Crystal, Space group, Method, Unscreened plasma frequency [eV], Root-mean-square Fermi velocity [×10⁵ m/s], Product of resistivity and mean free path [×10⁻¹⁶ Ω m²], Lowest free-carrier plasma energy [eV], Maximum plasma frequency [eV], Figure of merit ρλ along the optimal transport axis [×10⁻¹⁶ Ω m²]
hexagonal Zr4GaAsN2, P-6m2, r²SCAN, 3.14, 4.06, 21.5, 2.21, 3.52, 17.7
tetragonal BaMgInGa2, I-4m2, r²SCAN, 4.10, 7.03, 21.6, 3.40, 4.42, 19.4
tetragonal La2Rh4BiSb3, P-4m2, r²SCAN, 3.48, 4.35, 18.9, 2.45, 3.90, 15.5
tetragonal Pd5AgSb, P4/mmm, r²SCAN, 5.56, 7.07, 12.3, 5.25, 6.13, 10.9